Computed values

| Crystal | System | Theory | Remark | Average high-frequency dielectric constant ε_∞ |
|---|---|---|---|---|
| polar orthorhombic ZrO₂ (space group Pca2_1) with 3.12% of the cations replaced by Ga and 1.56% of the anions replaced by F | stress-free, Zr₃₁GaO₆₃F SQS supercell, one configuration | r2SCAN | not checked against measurements | 4.98 |